Calculated properties

Within hybrid DFT (HSE06), NbWVC3 (Cm) is found to have a density of states within about 0.2 eV of the Fermi level of 0.375 states/eV per atom.
Within PET-OMAD-S (machine-learned potential), PdCuZn (I4mm) is found to have a volume of 13.0 Å³/atom.
CdMg4S2Te3 (Cm) was studied in PET-OMAD-S+D3(BJ) (machine-learned potential), where its shear modulus (Hill average) equals 13.42 GPa, its Young's modulus (Hill average) equals 36.66 GPa, its highest zone-centre vibration of the computed cell equals 355.8 cm⁻¹, its Poisson's ratio (Hill average) equals 0.366, its longitudinal speed of sound in a polycrystal equals 4.023 km/s and its transverse speed of sound in a polycrystal equals 1.848 km/s.
Within hybrid DFT (HSE06), MgPtPdGa (Pmmm) is found to have a density of states within about 0.2 eV of the Fermi level of 0.330 states/eV per atom and a mean Fermi velocity of 7.942 10⁵ m/s.
Within PET-OMAD-S (machine-learned potential), HfNi5 (Cmmm) (remark: without LO-TO splitting) is found to have a highest zone-center phonon of 265 cm-1.
Ge5Si3 (P-43m) was studied in PET-OMat-S (machine-learned potential) (remark: without LO-TO splitting), where its highest zone-center phonon equals 391 cm-1.
D022 NbAl3 (-2.4% biaxial strain in the (110) plane, other dimensions held) was studied in hybrid DFT (HSE06), where its density of states within about 0.2 eV of the Fermi level equals 0.111 states/eV per atom, its energy relative to the unstrained cell equals 22.01 meV/atom and its mean in-plane stress, positive in tension equals -9.902 GPa.
Within hybrid DFT (HSE06), InGa2AlSb4 (I-4) (+3% uniaxial strain along [110], other dimensions held) is found to have a calculated smallest direct gap of 0.659 eV, an energy relative to the unstrained cell of 8.025 meV/atom and a uniaxial stress, positive in tension of 2.744 GPa.